Simulation summary

Q: What does LDA (VWN) give for a sheet of WMoTe2SSe (remark: doubtful: it includes the strain energy of another functional's geometry)?
A: The E_mix (reference: WMoS3Se and WMoTe3Se sheets of the same type) is 4.435 meV per atom.

Q: What does TPSS give for a sheet of WMoTeS2Se?
A: The E_mix (reference: WMoS3Se and WMoTe3Se sheets of the same type) is 27.75 meV per atom.